PBEsol gives H(i) (q = 0) in Cd4RbP2As [R-3m] (32-atom simulation cell, with respect to the elemental phases) an E_form of 0.6 eV.
r2SCAN+SOC gives a neutral Te vacancy (site 2 of 2) in Y8PtGe3Te4 [R-3m] (32-atom cell, from the pure elements) (remark: doubtful: it includes the strain energy of another functional's geometry) an E_form of 4.1 eV.
r²SCAN predicts that a neutral Se vacancy (site 2 of 3) in a sheet of Hf2Pt2S3Se5 (36-atom cell, from the pure elements) has an E_form of 1.2 eV.
HSE06 gives V(Cs) (q = 0) in Na2CsSbSe4 [I-42m] (32-atom simulation cell, with respect to the elemental phases) (remark: doubtful: it includes the strain energy of another functional's geometry) an E_form of 4.4 eV.
optB88-vdW gives Cu(In) (q = 0) in CuIn intermetallic [P6_3/mmc] (24-atom supercell, Cu-rich conditions) (remark: doubtful: it includes the strain energy of another functional's geometry) an E_form of 0.4 eV.
r²SCAN gives V(Cr) (q = 0) in CrIr3 intermetallic [P6_3/mmc] (24-atom supercell, Ir-rich conditions) an E_form of 1.9 eV.
BEEF-vdW gives V(Ni) (q = 0) (site 2 of 4) in CoPd2Ni9 intermetallic [P4/mmm] (48-atom simulation cell, with respect to the elemental phases) (remark: doubtful: it includes the strain energy of another functional's geometry) an E_form of 0.9 eV.
PBEsol gives Li(i) (q = 0) in ZrGeSiN4 [I2_12_12_1] (28-atom simulation cell, with respect to the elemental phases) an E_form of 1.8 eV.
r²SCAN gives V(As) (q = 0) (site 2 of 4) in In5Ga2As7 (indium gallium arsenide) [I-4m2] (28-atom simulation cell, with respect to the elemental phases) an E_form of 2.8 eV.
r²SCAN gives a neutral Fe interstitial in Na2FeSe2 [Ibam] (30-atom cell, from the pure elements) (remark: not the ground state) an E_form of 2.3 eV.
PBEsol gives V(Cu) (q = 0) (next to 8 Al and 3 Ru) in RuCoCu2Al6 intermetallic [P3m1] (40-atom simulation cell, with respect to the elemental phases) an E_form of 1.6 eV.
vdW-DF-C09 predicts that a neutral S-on-Se antisite in CdAl2S3Se [P1] (35-atom cell, from the pure elements) (remark: doubtful: it includes the strain energy of another functional's geometry) has an E_form of -0.6 eV.